GAM gives D022 VPd3 (space group I4/mmm, #139) (applied [100]–[001] shear of +1.5%) a DOS within ~0.2 eV of E_F of 1.129 states/eV per atom, an average Fermi velocity of 2.503 10⁵ m/s, a spin polarisation near the Fermi level of 44.19 % and a max. atomic spin moment m_s of 1.896 μ_B.